Simulation summary

a free-standing (110) film of 8 cation layers cut from polar orthorhombic (Pca21) ZrO2, polar axis c, with 4 H2O taken up on each face per 37 Å² cell by r2SCAN+rVV10 (remark: not checked against measurements) => mean metal–ligand bond length of surface OH species attached to 3 metal centres 2.28 Å, mean net Bader charge of OH bridging 3 cations at the surface -0.70 e, mean q_Bader of H2O at the surface (cation coordination number 0) 0.00 e, mean surface M–(μ_1-H2O) distance 2.26 Å, average q_Bader of surface H2O bound to 1 cation -0.01 e